r2SCAN predicts that an O atom (bonded to 1 In and 3 Ga; 3.97 Å from the defect) at interstitial H (charge -1; as a hydroxyl; nearest metals Ga at 2.5 Å, Ga at 2.5 Å, Ga at 2.5 Å, Ga at 2.6 Å and In at 2.8 Å) in In-Ga-O in the amorphous phase (In:Ga at. ratio 1:2) (remark: such values missed their lab check; a learned potential made the glass; metals trap two of the electrons, and in HSE06 such forms are almost never as stable as charge +1; includes a lasting rearrangement of the glass; the sign means little, as η is near 1) has a ¹⁷O quadrupole coupling constant (C_Q) of 2.21 MHz and a quadrupolar asymmetry of 0.95.
LAK on r²SCAN geometries gives an O atom (bonded to 2 Ga and 1 Zn; 2.49 Å from the defect) at interstitial H (charge +1; as a hydroxyl; nearest metals Zn at 2.4 Å, Ga at 2.4 Å, Zn at 2.4 Å, Ga at 2.6 Å and Zn at 3.0 Å) in Ga-Zn-O in the amorphous phase (Ga:Zn at. ratio 1:1) (remark: such values missed their lab check; a learned potential made the glass) a ¹⁷O quadrupole coupling constant (C_Q) of 5.27 MHz.
LAK on r²SCAN geometries predicts that an O atom (bonded to 3 Ga; 2.53 Å from the defect) at interstitial H (charge -1; as H on metal; nearest metals Zn at 1.6 Å, Ga at 1.8 Å, Ga at 2.4 Å, Ga at 2.8 Å and Ga at 2.9 Å) in amorphous InGaZnO_x (In/Ga/Zn molar ratio 1/4/1) (remark: such values missed their lab check; a learned potential made the glass; usually not the lowest form at this charge; includes a lasting rearrangement of the glass) has a ¹⁷O quadrupole coupling constant (C_Q) of 5.89 MHz.
r2SCAN gives an O atom (bonded to 4 In; 2.86 Å from the defect) at an O vacancy holding one H (charge +1; as H on metal; the missing O was bonded to 3 In and 1 Zn; nearest metals In at 2.3 Å, In at 2.4 Å, In at 2.4 Å, Zn at 2.7 Å and In at 2.9 Å) in In-Zn-O in the amorphous phase (In:Zn at. ratio 2:1) (remark: such values missed their lab check; a learned potential made the glass; the structure isn't a minimum in HSE06; includes a lasting rearrangement of the glass; the sign means little, as η is near 1) a ¹⁷O quadrupole coupling constant (C_Q) of 1.49 MHz and a quadrupolar asymmetry of 0.97.
HSE06 on r²SCAN geometries predicts that an O atom (bonded to 3 Ga; 3.51 Å from the defect) at an O vacancy (charge 0; the missing O was bonded to 3 Ga; nearest metals Ga at 1.4 Å, Ga at 2.2 Å, Ga at 2.8 Å, Zn at 3.3 Å and Ga at 3.3 Å) in amorphous Ga-Zn oxide (Ga:Zn = 2:1) (remark: such values missed their lab check; a learned potential made the glass) has a ¹⁷O quadrupole coupling constant (C_Q) of 6.27 MHz.
r2SCAN predicts that an O atom (bonded to 1 In, 2 Ga and 1 Zn at 1.85 to 2.52 Å) in amorphous InGaZnO_x (In/Ga/Zn molar ratio 3/2/1) (defect-free quenched configuration #3) (remark: such values missed their lab check; a learned potential made the glass) has a ¹⁷O quadrupole coupling constant (C_Q) of 3.76 MHz and a quadrupolar asymmetry of 0.77.
HSE06 on r²SCAN geometries gives an O atom (bonded to 1 In and 3 Zn at 1.95 to 2.27 Å) in amorphous In-Zn oxide (In:Zn = 1:2) (defect-free, quenched sample 3) (remark: such values missed their lab check; a learned potential made the glass) a ¹⁷O quadrupole coupling constant (C_Q) of -2.47 MHz.